Simulation summary

Within HSE, Al substituting for P in Ag3PSe4 (Pmn21) (1 in 4) (remark: doubtful: it includes the strain energy of another functional's geometry) is found to have a substitution energy of -0.5 eV.

Fr₄OCl₂ (I4/mmm) was studied in PET-MAD-S 1.6 (machine-learned potential), where its volume equals 42 Å³/atom.

Within HSE, the (001) surface of TiTa (P4/nmm) (19.3 Å film) (remark: doubtful: it includes the strain energy of another functional's geometry) is found to have a surface energy of 1.5 J/m2.

Zn₂Hf₃Y₂ (R3m) was studied in r²SCAN, where its lattice constant a equals 4.958 Å and its lattice constant c equals 22.07 Å.

A neutral V vacancy in K2H2VOF5 (C2/c) (44-atom cell) was studied in r2SCAN+D3(BJ), where its net spin moment of the cell equals 3 μB and its largest spin moment on one atom equals 0.831 μB.

A Ge atom occupying a Sn lattice site in SnIn₂Te (I4̄2d) (on 1 of 8 sublattice sites) was studied in SevenNet-0 (machine-learned potential), where its substitution energy equals 0.0 eV.

Within r²SCAN, a neutral Nb vacancy (next to 4 Mo and 4 Nb) in Nb2WMo (F-43m) (32-atom cell) is found to have a density of states within about 0.4 eV of the Fermi level of 0.716 states/eV per atom.

arsenious oxide (C2) was studied in HLE17, where its theoretical widest gap near the Fermi level equals 4.241 eV and its theoretical gap between filled and empty levels equals 4.241 eV. In the lab, As2O3 (monoclinic, P21/c) shows a band gap of 4.0 eV.

A Ge atom occupying a Se lattice site (6-fold site) in Sb₂Se₂Te (R3m) (on 1 of 14 sublattice sites) was studied in HSE06+D3(BJ) (remark: doubtful: it includes the strain energy of another functional's geometry), where its substitution energy equals 2.0 eV.

Within GGA-PBEsol, a neutral Ga vacancy (site 3 of 3) in GaAlAs2 (Pm) (48-atom cell, from the pure elements) is found to have a formation energy of 3.6 eV.

An As atom occupying a Se lattice site in CuKSe (P6₃/mmc) (on 1 of 8 sublattice sites) was studied in B3PW91, where its theoretical gap between filled and empty levels equals 0.000 eV.

Within BLYP, a Ni atom occupying a Pt lattice site (10-fold site) in Al₂₁Pt₈ (I4₁/a) (on 1 of 16 sublattice sites) is found to have a density of states within about 0.4 eV of the Fermi level of 0.216 states/eV per atom.

Within WC, a (112̄0) thin film of ZnLa₃N (~11 Å thick, indexed on the ordered crystal's axes, outermost La replaced by Lu) is found to have a work function of 1.9 eV.

Within HISS, the (001) surface of Al2V2O7 (C2/c) (4.8 Å film) is found to have an ionization potential of 8.2 eV.

Within rev-vdW-DF2, a two-dimensional (2D) nanosheet of As₅P (Aem2) (2L) (remark: doubtful: the gap is so narrow that the bands may be crossed or inverted) is found to have a theoretical smallest direct gap of 0.163 eV.

Within GGA-PBEsol, Ga₂HgPo₄ (I4̄2m) is found to have a theoretical gap between filled and empty levels of 0.000 eV.